Calculated properties

According to optB88-vdW//rev-vdW-DF2, H2 adsorbed on Ru(0001) precovered with 9.8 NH per nm² (1.02 nm² cell) (remark: a rough estimate, and no saddle) has an energy barrier for the molecule to penetrate the adlayer, relative to the gas phase of 0.34 eV.

According to r²SCAN+rVV10//rev-vdW-DF2, AlCl3 adsorbed on Al-terminated γ-TiAl(110) precovered with 6.6 I per nm² (1.37 nm² cell) (remark: may include a further rebuilding of the surface; the slab's lower magnetic state isn't used; a rough estimate, and no saddle; the path's top lies elsewhere) has an energy barrier for the molecule to penetrate the adlayer, relative to the gas phase of 1.08 eV.